First-principles data

r²SCAN+rVV10 run on bare TiN(100) surface, bis(ethylcyclopentadienyl)ruthenium adsorbed on a full inhibitor layer of methanesulfonic acid (bound by MeSO3H → CH3SO3* + ½ H2; 5.6 per nm²), less one molecule per cell,, 1.78 nm² supercell finished: shortest distance from the molecule's H to the surface's Ti = 2.71 Å, height of the precursor's Ru above the undisturbed layer's top heavy atom = 3.6 Å, net Bader charge of the adsorbed molecule = 0.02 e